First-principles data

Task: estimate the DFT (r2SCAN) result for Al2PSb (space group I-42d) (-1.6% uniaxial strain along [100]).
Answer: harmonic average of the effective mass of holes over crystal directions 0.426 m_0, strain energy per atom 1.468 meV/atom and σ (uniaxial, tension positive) -1.174 GPa

Q: What does PET-OMat-S (machine-learned potential) give for CoAl (space group P213)?
A: The mean atomic volume is 12.1 Å^3/atom.

Q: What does r2SCAN+rVV10 give for HfMnIr2 (space group Fm-3m)?
A: The computed energy band gap is 0.00 eV.

Q: What does DFT (LDA) give for Hf2SnSe6 (space group P-31m) (remark: doubtful: it includes the strain energy of another functional's geometry)?
A: The formation enthalpy is -0.93 eV atom⁻¹.

Q: What does DFT (PBEsol) give for VPd3 (space group Pm-3m) (remark: without LO-TO splitting)?
A: The highest-frequency Γ mode without LO–TO splitting is 222 cm⁻¹.

Q: What does DFT (PBEsol) give for Cu2ZnSiS4 (space group Pmn21) (+1.5% uniaxial strain along [001], other dimensions held)?
A: The energy at which optical absorption first reaches 10 per micrometre is 2.779 eV, the reflectance at 589 nm is 27.43 %, the refractive index at 589 nm is 3.194, the k at 589 nm is 0.129, the refractive index at 193 nm is 2.406 and the k at 193 nm is 1.904.

Q: What does DFT (r2SCAN) give for Hf3Cr2C2N3 (space group I4mm)?
A: The mass density is 10.61 g cm⁻³, the mean NN distance is 2.160 Å, the unit cell dimension a is 3.153 Å, the unit-cell parameter c is 22.22 Å and the avg. NN distance at the Hf site (6 neighbors) is 2.235 Å.

Task: estimate the hybrid DFT (HSE06) result for BeCdSnO₄ (space group I4̄).
Answer: unit cell dimension a 5.018 Å, unit-cell parameter c 7.510 Å, mass density 5.342 g cm⁻³ and mean NN distance 1.759 Å